We ran r²SCAN-D4//ωB97X-D3(BJ) on the gas-phase dissociative ionization e⁻ + SnCl2(OEt) → SnCl(OEt) + Cl⁺ + 2 e⁻ (remark: not checked against measurements) and found that its reaction threshold energy from thermochemistry at 0 K is 15.04 eV.

When wurtzite AlN containing 8.33 at.% indium relative to total cations ((0001) film, +3% biaxial strain, one Al₄₄In₄N₄₈ SQS) is calculated with HSE06 on r²SCAN+rVV10 geometries (remark: this method missed its lab check), the calculated bandgap energy (counting any defect levels) is 4.28 eV.

We ran r²SCAN on the Ni_C defect in ditungsten carbide (space group P3̄1m, no. 162) (lowest-energy inequivalent site) and found that its partial charge on nickel from Bader analysis is -0.73 e, its local magnetic moment on Ni is 0.0 Bohr magnetons, its Ω_rel is 9.2 Å^3 and its d_min(Ni-W) is 2.22 Å.

When La₇Pd₃ (space group P6₃mc, no. 186) (r2SCAN-relaxed structure) is calculated with r²SCAN + Boltzmann transport with a constant mean free path (remark: this method missed its lab check; the bands' parts of the mean Hall coefficient nearly cancel, so unequal scattering could change even its sign), the apparent charge-carrier density from the modulus of the mean Hall constant at 295 K is 1.86 ×10²² cm⁻³ and the Hall mobility μ_H at 295 K per nanometer of mean free path is 1.09 cm2/V·s.

We ran LC-ωPBE-D3(BJ)/SMD//B3LYP-D4 on the reaction In(OH)₂(H₂O)-PH₂ + CH3COOH (aq, In-P cleavage, InP cluster model) (1 M etchant, 3 more waters treated explicitly, bond from the metal to the incoming group forms first) (remark: this method missed its lab check; includes the metal's uptake of water; the metal may hold too few waters) and found that its Gibbs free energy at 25 °C of the 3rd intermediate (bond uncleaved, newly coordinated non-aqua ligand on the metal) minus that of the isolated reactants is -11.8 kJ/mol and its ΔG(separated reactants → product complex) at 25 °C is -4.8 kJ/mol.

We ran PBE0-D3(BJ)//ωB97X-D3(BJ) on gaseous ReO2Cl3 (name: trichlorodioxorhenium) (remark: not checked against measurements) and found that its vertical ionization energy is 10.79 eV, its adiabatic ionisation energy is 10.28 eV, its electron affinity (vertical) is 3.43 eV, its adiabatic electron affinity (EA_a) is 3.81 eV and its E(neutral) − E(anion) at the anion's equilibrium geometry is 4.17 eV.

We ran LAK on r²SCAN geometries on a Zn atom (bonded to 4 O at 1.91 to 2.11 Å) in amorphous InGaZnO4 of low density (4.75 g/cm³) (defect-free, quenched sample 7) (remark: such values missed their lab check; a learned potential made the glass) and found that its nuclear quadrupole coupling constant C_Q of ⁶⁷Zn is 21.5 MHz.

When transition state 2 of the aqueous-phase GeH₂(OH)-TeGeH₃ + HF reaction (Ge–Te scission, cluster model of GeTe) (3 further explicit waters, etchant at 1 mol/L, associative path; at this point: Ge-Te breaks) is calculated with ωB97M-V/SMD//B3LYP-D4, the Ge–Te(leaving group) Wiberg bond index is 0.07, the IAO-derived charge of the germanium center is 1.23 e and the net atomic charge of the leaving Te from IAO population analysis is -0.78 e.